We ran r²SCAN on Sc$_4$S in R$\bar{3}$m, No. 166 and found that its unscreened plasma frequency is 1.94 eV, its root mean square (RMS) electron velocity on the Fermi surface is 2.15 ×10⁵ m/s, its λ × ρ$_0$ is 29.3 ×10⁻¹⁶ Ω m², its minimum plasma frequency is 1.34 eV, its ħω_p (max) is 2.18 eV and its resistivity–mean free path product along the best axis is 23.0 ×10⁻¹⁶ Ω m².
We ran r²SCAN on Sr$_5$InGa$_5$ in P$\bar{6}$m2, No. 187 and found that its absorptive part of the interband relative permittivity at 3 eV is 9.8 and its absorptive part of the interband relative permittivity at 5 eV is 5.1.